DFT results

Within GGA-PBEsol, the (10-10) surface of Fe3As (P63/mmc) (8.7 Å film) is found to have a magnetization M of 1.67 μ_B/atom.
F6HfMn (R-3) was studied in HSE06 hybrid DFT (remark: doubtful), where its magnetization M equals 0.62 μ_B/atom.
VPd6Au2 (C2/m) was studied in GGA-PBEsol, where its magnetization M equals 0.09 μ_B/atom.
O3VZn (Cmcm) was studied in PBEsol+U+SOC, where its magnetization M equals 0.20 μ_B/atom.
Within HSE06 hybrid DFT, the (100) surface of Fe2Ge2Y (I4/mmm) (3.9 Å film) is found to have a magnetization M of 1.00 μ_B/atom.
Within DFT-LDA, a sheet of Hf3VS4Se4 (Pm) (1 layer) is found to have a magnetization M of 0.09 μ_B/atom.
Within vdW-DF-cx, a (001) slab of CrP4 (about 11 Å thick, with As for the outermost P) is found to have a magnetization M of 0.15 μ_B/atom.
The (001) surface of Br4Cl2IrK2 (C2/m) (11.7 Å film) was studied in WC, where its magnetization M equals 0.11 μ_B/atom.
Hf2IrMn3Ti2 (Pmmm) was studied in DFT-LDA, where its magnetization M equals 0.07 μ_B/atom.
A (010) slab of Ag2AlMn2S6 (about 10 Å thick (on the ordered crystal's own axes)) was studied in r2SCAN meta-GGA, where its magnetization M equals 0.64 μ_B/atom.
The (11-20) surface of CuNi3 (R-3m) (7.4 Å film) was studied in GGA-PBEsol, where its magnetization M equals 0.46 μ_B/atom.
Within HSE06 hybrid DFT, Fe2Co3 (R-3m) is found to have a magnetization M of 2.32 μ_B/atom.
The (100) surface of PuOs2Si2 (I4/mmm) (8.2 Å film) was studied in PBEsol+SOC, where its magnetization M equals 0.91 μ_B/atom.
Within r2SCAN meta-GGA, a (110) slab of AsLaPt (about 7 Å thick (on the ordered crystal's own axes), with Gd for the outermost La) is found to have a magnetization M of 0.94 μ_B/atom.
Within r2SCAN meta-GGA, CrRh3 (Pm-3m) is found to have a magnetization M of 0.41 μ_B/atom.
Within GGA-PBEsol, CuNb2O6 (P-1) (remark: not the ground state) is found to have a magnetization M of 0.11 μ_B/atom.
Within r2SCAN meta-GGA, the (100) surface of Fe2PtNi (I4/mmm) (7.3 Å film) is found to have a magnetization M of 1.85 μ_B/atom.
The (110) surface of CrRh2Te4 (C2/m) (11.3 Å film) was studied in HSE06 hybrid DFT, where its magnetization M equals 0.57 μ_B/atom.
Within SOGGA, CoNi5 (P2/m) is found to have a magnetization M of 0.82 μ_B/atom.
Within HSE06 hybrid DFT, the (100) surface of Cl5Fr2MoO (I4mm) (14.5 Å film) is found to have a magnetization M of 0.11 μ_B/atom.
Within GGA-PBEsol, the (11-20) surface of CoNi2Pt2 (R3m) (9.2 Å film) is found to have a magnetization M of 0.76 μ_B/atom.
Within r2SCAN meta-GGA, an ultrathin sheet of CrMnSe4 (P2/m) (2 layers) is found to have a magnetization M of 0.87 μ_B/atom.
Within HSE06 hybrid DFT, a (11-20) slab of F6RbRu (about 8 Å thick, with Br for the outermost F) is found to have a magnetization M of 0.38 μ_B/atom.
The (11-20) surface of Co5CuNi (R3m) (6.1 Å film) was studied in r2SCAN+rVV10, where its magnetization M equals 1.46 μ_B/atom.
The (010) surface of LaYCo2 (Amm2) (4.0 Å film) was studied in optB86b-vdW, where its magnetization M equals 0.31 μ_B/atom.
The (11-20) surface of Cl6InMgV (P312) (6.3 Å film) was studied in r2SCAN meta-GGA, where its magnetization M equals 0.22 μ_B/atom.
Within DFT-LDA, Co3PtAl4 (Im-3m) is found to have a magnetization M of 0.13 μ_B/atom.
Within HSE06 hybrid DFT, V2GeO6 (C2/m) is found to have a magnetization M of 0.22 μ_B/atom.
Within HSE12s, the (11-20) surface of ZnMoF6 (R-3) (5.2 Å film) is found to have a magnetization M of 0.25 μ_B/atom.
Ir2Ni5Pt7Ag2 (I-42m) was studied in HSE03 (remark: doubtful), where its magnetization M equals 0.63 μ_B/atom.
The (0001) surface of Ti2Pd2Sn (R-3m) (4.7 Å film) was studied in vdW-DF, where its magnetization M equals 0.17 μ_B/atom.
Within optB88-vdW, AgCrSrTe3 (P2_1/m) is found to have a magnetization M of 0.50 μ_B/atom.